First-principles data

rutile SnO$_{2}$(110), hydroxylated (terminal OH: 4.7 nm⁻², bridging OH: 4.7 nm⁻²), reaction O-H* + HfCp(NMe2)3 → O-Hf(NMe2)3* + CpH (with further changes of bonds; HfCp(NMe2)3 = (cyclopentadienyl)tris(dimethylamido)hafnium), A = 1.29 nm² per cell | HSE06-D3(BJ)//r²SCAN+rVV10 (remark: not checked against measurements; sensitive to the slab's thickness; the gaseous product is hardly bound there) | reaction energy before product desorption, relative to the separated reactants: 0.02 eV